Simulation summary

HSE06 predicts that Ce$_{\mathrm{Dy}}$ in cubic Dy$_{2}$O$_{3}$ (Wyckoff 8a site, 6-fold coordinated by O, mean neighbour distance 2.28 Å) has a Ce–O nearest-neighbour bond length for charge +1 of 2.24 Å, a displacement of Ce from the lattice site in charge state +1 of 0.00 Å, a Ce–O nearest-neighbour bond length for charge 0 of 2.36 Å, a displacement of Ce from the lattice site in charge state 0 of 0.00 Å, a Ce–O nearest-neighbour bond length for charge -1 of 2.36 Å and a displacement of Ce from the lattice site in charge state -1 of 0.13 Å.